DFT results

When gaseous Cu(NH3) (name: amminecopper) is calculated with r²SCAN-D4//ωB97X-D3(BJ) (remark: not checked against measurements; the ion is at best metastable), the adiabatic electron affinity is 0.32 eV and the anion vertical detachment energy is 0.39 eV. We ran r²SCAN+rVV10//rev-vdW-DF2 on the surface reaction CH3C_ads → CH3_ads + C_ads at the Si-terminated (111) surface of CoSi2 (remark: the same calculation in rev-vdW-DF2 missed its lab check; the surface itself rearranges) and found that its activation barrier from the adsorbed reactant is 2.05 eV. When H2PO4⁻ attack on cluster-modeled low-k organosilicate (Si(CH3)(OH)2-OSiH3) in water with Si-O bond rupture (associative pathway, 3 additional explicit waters, etchant concentration 1 mol/L) is calculated with ωB97M-V/C-PCM//B3LYP-D4 (remark: this method missed its lab check; the change with temperature is unreliable), the log10 of the Eyring rate per bond in s⁻¹ (80 °C, 1 mol/L of etchant) is 1.5 and the log10 of the Eyring rate per bond in s⁻¹ (160 °C, 1 mol/L of etchant) is 1.9. When a P_Si center in α-Si3N4 (Wyckoff position 6c, coordinated by 4 N at an average distance of 1.73 Å) is calculated with DFT (r2SCAN), the Bader charge of the P atom (defect charge +1) is 3.62 e and the Bader charge of the P atom (defect charge -1) is 2.17 e. When tricarbonyl(trimethylenemethane)ruthenium adsorbed on a-TiO2 with a surface OH coverage of 4.1 per nm² (cell footprint 1.46 nm², gas pressure set to 10 Pa) is calculated with transition-state theory on HSE06-D3(BJ)//r²SCAN+rVV10 (remark: not checked against measurements; one patch of a glass that a learned potential made), the log10 of the equilibrium fractional coverage by the intact molecule, ignoring reactions (250 °C) is -4.2. When the gas-phase reaction MoOF4 + cyclo[OSiH2OSiH2OSiH2OSiH2] → MoO(OSiH2OSiH2OSiH2OSiH2F)F3 (second reactant: a molecular model of a siloxane ring of four Si; surface modeled: silica) is calculated with transition-state theory with Eckart tunneling on r²SCAN-D4//ωB97X-D3(BJ) (ωB97X-V for some structures) (remark: not checked against measurements), the log10 of the rate constant in cm³ molecule⁻¹ s⁻¹ (100 °C, high-pressure limit) is -18.9, the log10 of the rate constant in cm³ molecule⁻¹ s⁻¹ (200 °C, high-pressure limit) is -18.1, the log10 of the rate constant in cm³ molecule⁻¹ s⁻¹ (300 °C, high-pressure limit) is -17.5 and the log10 of the rate constant in cm³ molecule⁻¹ s⁻¹ (400 °C, high-pressure limit) is -17.1. When an excess Ir atom in non-crystalline Ta4N5 (optimized from starting points in the largest free-volume pockets, avg. over sites) is calculated with DFT (r2SCAN) (remark: not checked against measurements; a learned potential made the glass; the glass settled further at some sites), the solution energy (against bulk Ir) is 0.85 eV. We ran r²SCAN+rVV10 on a shorted capacitor of polar (Pca21) HfO2 (001) between W(110) electrodes (8 cation planes thick, bcc W strained to fit the film, abrupt single-domain model, polarization counted from cubic fluorite, at the interface that the polarization points away from) (remark: not checked against measurements) and found that its distance from the film's outermost cations to the electrode's first plane is 2.80 Å, its buckling of the electrode's first plane is 0.25 Å, its Bader charge of the nearer half of the electrode is 3.22 e/nm², its mean Bader charge of the film's outermost O is -1.25 e and its greatest height of the film's O beyond its outermost cations is 1.48 Å. When a free-standing (0001) film of 4 cation layers cut from α (corundum, R-3c) Al2O3 (indexed on a 4.8 × 4.8 × 13.0 Å cell, bare) is calculated with r²SCAN+rVV10 (remark: the same calculation in HSE06 missed its lab check; the k-mesh can miss a band edge), the ionisation energy (from the bulk band edge, mean of both faces) is 6.65 eV. When an O atom (bonded to 4 In; 3.16 Å from the defect) at an O vacancy holding one H (charge +1; as H on metal; the missing O was bonded to 3 In; nearest metals In at 2.0 Å, In at 2.1 Å, In at 2.8 Å, In at 3.3 Å and In at 3.7 Å) in amorphous In-Zn oxide (In:Zn = 2:1) is calculated with DFT (r2SCAN) (remark: not checked against measurements; a learned potential made the glass; without the cell's charged background, about 0.2 eV higher per unit of positive charge; with the core hole its sign may differ), the initial-state O 1s binding-energy shift (relative to its element's mean in the defect-free film) is 0.39 eV and the initial-state O 1s binding-energy shift (relative to the same atom without the defect) is 0.12 eV. When the gas-phase abstraction Ru(C2H5)Cp(CO)2 + CH3 → Ru(C2H4)Cp(CO)2 + CH4 is calculated with PW6B95-D3(BJ)//ωB97X-D3(BJ) (remark: the same calculation in ωB97M-V missed its lab check on activation energies), the activation enthalpy at 298 K (from separated reactants, doublet path) is 30.3 kJ/mol. When a Ca_i center in CaSi2 [R-3m, #166] is calculated with DFT (r2SCAN) (remark: this method missed its lab check on diffusion in compounds; a lower path may exist), the migration barrier (along c) is 3.04 eV and the activation energy of diffusion, formation plus migration (along c, stoichiometric crystal at 300 °C) is 7.00 eV. When the reaction Si-H* + HfCp2Cl2 → Si-Cl* + HfH(C5H5)2Cl (HfCp2Cl2 = dichlorobis(cyclopentadienyl)hafnium) on Si(100) (2×1) reconstructed surface with every dimer atom capped by one H (cell footprint 1.18 nm², gas pressure set to 10 Pa) is calculated with transition-state theory on ωB97M-V//r²SCAN+rVV10 (remark: not checked against measurements), the log10 of the rate constant of desorption of the gaseous product in s⁻¹ (250 °C) is 12.9. We ran DFT (r2SCAN) on a nearest-neighbor B_C–N_C pair in 4H-SiC [P63mc, #186] (minimum-energy configuration at every charge state) (remark: its two charges lie on unlike sites or axes; not checked against measurements) and found that its transition level above valence band (+1/0) is 0.08 eV, its pressure coefficient of the transition level's height above the valence band (+1/0) is 1 meV/GPa and its pressure coefficient of the transition level's depth below the conduction band (+1/0) is 1 meV/GPa. When the wet-etch step in which HF in water breaks the Ga-O bond of the Ga2O3 cluster model Ga(OH)2(H2O)-OGa(OH)2(H2O) (with 3 extra explicit water molecules and 1 M etchant, route where the new group first attaches to the metal) is calculated with ωB97M-V/C-PCM//B3LYP-D4 (remark: this method missed its lab check; includes the metal's uptake of water; the metal may hold too few waters; forms with a further bridge, which can be much lower, were left out), the Gibbs energy of the reactant complex relative to the separated reactants (25 °C) is -5.9 kJ/mol, the Gibbs energy of the first transition state relative to the separated reactants (Ga-F forms, 25 °C) is 23.7 kJ/mol, the Gibbs energy of the intermediate relative to the separated reactants (with the bond whole and a new group other than water on the metal, 25 °C) is -32.8 kJ/mol, the Gibbs energy of the second transition state relative to the separated reactants (Ga-O breaks, 25 °C) is -3.1 kJ/mol and the Gibbs energy of the product complex relative to the separated reactants (25 °C) is -18.2 kJ/mol. When the gas-phase reaction H2O + Si(CH3)(OSiH3)3 → CH4 + Si(OH)(OSiH3)3 (second reactant: a molecular model of a methyl; surface modeled: a low-k organosilicate) is calculated with ωB97X-D3(BJ), the reaction entropy at 298 K and 1 bar is 11.0 J/(mol K) and the zero-point contribution to the reaction enthalpy is 1.1 kJ/mol. When the gas-phase dissociative ionization e⁻ + TiF2(NMe2) → TiF(NMe2)⁺ + F + 2 e⁻ is calculated with r²SCAN-D4//ωB97X-D3(BJ) (remark: not checked against measurements), the thermochemical threshold energy at 0 K is 13.17 eV. We ran PBE0-D3(BJ)/SMD//B3LYP-D4 on the aqueous cleavage of the Sn-O bond of Sn(OH)3-OZn(OH)(H2O)2 (a cluster model of an oxide of In, Ga, Zn or Sn, such as IGZO or ITO) by water (hydrolysis in pure water, 3 additional explicit water molecules) (remark: this method missed its lab check; the change with temperature is unreliable; the metal has fewer neighbors than in many solids, so may react far more easily than its film; the metal may hold too few waters; ωB97M-V's barriers on metals are below measured ones; forms with a further bridge, which can be much lower, were left out) and found that its log10 of the Eyring rate per bond in s⁻¹ (80 °C, in pure water) is 6.4 and its log10 of the Eyring rate per bond in s⁻¹ (160 °C, in pure water) is 7.4. We ran r²SCAN on HSE06 geometries on an O_i center in InGaZnO4 [P2/m, #10] (Ga and Zn ordered in rows, charge +1, spin 1/2, about Cs symmetry, nucleus: In with 6 O at 2.09 to 2.27 Å, 2.99 Å from the atom with the most spin, mean of 2 alike) (remark: the state is in doubt; the isotropic part lacks core polarization) and found that its isotropic ¹¹⁵In hyperfine coupling a is -80.0 MHz and its axial ¹¹⁵In hyperfine coupling b (A∥ = a + 2b) is 5.69 MHz. When unsupported defect-free hexagonal BL SiO2 carrying a single nitrogen atom is calculated with RPBE-D3(0) on r²SCAN+rVV10 geometries (remark: r2SCAN+rVV10 missed the one such barrier measured; the atom probably desorbs more easily than it passes; partly strain, at r2SCAN+rVV10's lattice constant), the barrier to pass through the sheet from where it lands is 0.44 eV. When CsCl-type PdIn (r2SCAN lattice parameters and atomic positions) is calculated with DFT (r2SCAN), the product ρλ of resistivity and mean free path (constant mean free path) is 9.05 ×10⁻¹⁶ Ω m². When a pair of neutral Ne and Kr atoms in vacuum (spin-polarized (unrestricted), lowest state found) is calculated with scalar-relativistic r²SCAN, the expectation value of S² (1.6 Å apart) is 0.00, the expectation value of S² (1.8 Å apart) is 0.00, the expectation value of S² (2 Å apart) is 0.00, the expectation value of S² (2.2 Å apart) is 0.00, the expectation value of S² (2.4 Å apart) is 0.00 and the expectation value of S² (2.6 Å apart) is 0.00. We ran DFT (r2SCAN) on LiTaO3 [R3c, #161] (LiNbO3 prototype, [0001] compression, all other stresses zero) (remark: on a k-mesh that may miss the band edges) and found that its calculated band gap (at 10% compressive strain) is 3.92 eV and its calculated band gap (at 12% compressive strain) is 3.72 eV. When a surface Hf atom (bonded to 6 O, and to Cl of the adsorbate; 3.1 Å below the adsorbate-free surface's top heavy atom) beside the adsorbed product of the step O-H* + HfCl4 → O-HfCl3* + HCl on amorphous HfO2 surface at a coverage of 6.7 OH per nm² (surface concentration Γ = 0.84 nm⁻²) is calculated with r²SCAN ΔSCF on r²SCAN+rVV10 geometries (remark: its lab check passed, but had no case like this; one small patch, and a learned potential made the glass; its calibration, in a metal, may not carry over; the product may have lower forms; less sure for a transition metal in a compound), the core-level Hf 4f7/2 binding energy (from the vacuum level of the adsorbate-free surface, calibrated to one measured line) is 21.07 eV. We ran HSE06 + transition-state theory with a kT/h prefactor on a near-interface Ga dangling bond with three N back-bonds at Al2O3/Al0.25Ga0.75N(0001) (0.9 Å into the Al0.25Ga0.75N from interface 1, the Ga face, (0001), of Al0.25Ga0.75N against Al2O3, total charge +1, reaction: Ga-H + H on an anion → bare Ga + H2) (remark: one path at one site in one model; not checked against measurements) and found that its log10 of the zero-point-corrected reverse rate per second (at 125 °C) is 10.3 and its log10 of the zero-point-corrected reverse rate per second (at 400 °C) is 11.6. When the surface species SiIN(C(CH3)(NCH3))(CH3) on mixed-terminated (Co/Si) CoSi(100) is calculated with RPBE//rev-vdW-DF2 (remark: the same calculation in rev-vdW-DF2 missed its lab check; an adsorbate has partly split; close to its periodic image, so may depend on the cell's size), the formation energy (against CH4(g), NH3(g), SiH4(g), HI(g) and H2(g)) is 3.58 eV. We ran vdW-DF2 on RuCp2 adsorbed on W(110), with half a layer of O in threefold hollows (2×1) (coverage 0.88 per nm², intact) (remark: not checked against measurements) and found that its adsorption energy (negative if bound) is -0.55 eV. When O diffusion along the Σ13 (431)[-111] symmetric tilt grain boundary in bcc Mo is calculated with DFT-PBEsol (remark: the same calculation in r2SCAN missed its lab check), the energy of the substitutional O above the most stable state of O there is 0.59 eV and the energy of the interstitial O above the most stable state of O there is 0.00 eV. We ran ωB97M-V//ωB97X-D3(BJ) on the HfCl2⁺ + Cl dissociation pathway of isolated HfCl3⁺ (remark: not checked against measurements) and found that its dissociation energy at 0 K is 4.93 eV. We ran DFT (r2SCAN) on a Zn atom (bonded to 5 O; 2.61 Å from the defect) at interstitial H (charge -1; as a hydroxyl; nearest metals In at 2.5 Å, In at 2.6 Å, Zn at 2.6 Å, Zn at 2.8 Å and In at 2.9 Å) in amorphous In-Ga-Zn oxide (In:Ga:Zn = 1:1:2) (remark: not checked against measurements; a learned potential made the glass; metals trap two of the electrons, and in HSE06 such forms are almost never as stable as charge +1; without the cell's charged background, about 0.2 eV higher per unit of positive charge; with the core hole its sign may differ) and found that its initial-state Zn 1s binding-energy shift (relative to its element's mean in the defect-free film) is -0.62 eV and its initial-state Zn 1s binding-energy shift (relative to the same atom without the defect) is -0.22 eV. When Al on Ga's site in α-Ga2O3 [R-3c] (neutral, 1e20 defects/cm³) is calculated with r²SCAN + T-matrix and Boltzmann transport (remark: this method missed its lab check), the lattice thermal conductivity at 300 K (perpendicular to c) is 15.6 W/(m K) and the lattice thermal conductivity at 300 K (along c) is 16.5 W/(m K). We ran ωB97M-V//ωB97X-D3(BJ) on the gas-phase dissociation Ta(NtBu)Br → TaBr + NtBu (remark: not checked against measurements; includes a large, rough spin-orbit shift; a ground state's spin is unsure; spin-contaminated) and found that its bond dissociation energy at 0 K is 5.82 eV.